Computed values

Within LAK + Boltzmann transport, P21/m AuAl(010) with one adsorbed H atom per cell (160 Å² surface cell, cell with β = 92°) (remark: the same calculation in r2SCAN missed its lab check on pure metals; a wider cell would probably scatter more) is found to have a diffuseness 1 - p of electron scattering (share of drift momentum lost, 0 if specular) of 0.330, an added resistivity times thickness per surface of a thick film (averaged over current directions) of 6.72 μΩ cm nm, an added resistivity times thickness per surface of a thick film (current along [100]) of 9.40 μΩ cm nm, an added resistivity times thickness per surface of a thick film (current perpendicular to [100]) of 4.07 μΩ cm nm, a diffuse-scattering cross-section per defect of 15.3 Å² and a rise in resistivity times thickness over the clean surface's, scaled to one defect per nm² of 3.12 μΩ cm nm.

the aqueous [Ru(C2H7O7P2)(H2O)5]²⁺ ion (octahedral, doublet, ligand bound by 1 phosphoryl O, protonated at alcohol O and phosphoryl O ×3; ligand, in any protonation state: 1-hydroxyethane-1,1-diphosphonate) was studied in B3LYP-D4/C-PCM with no outer waters, where its highest harmonic wavenumber equals 3782 cm-1.